Simulation summary

RbLiCdO$_2$ [C2/m], biaxial ε$_∥$ = +1%, (001) plane | MACE-MPA-0 (machine-learned potential) | strain energy E$_s$ 0.967 meV atom⁻¹ | average in-plane normal stress (+ tensile, − compressive) 0.892 GPa
TaNb$_5$S$_6$ [P$\bar{3}$1m], biaxial ε$_∥$ = +2%, (0001) plane | HSE (remark: doubtful) | strain energy E$_s$ 11.73 meV atom⁻¹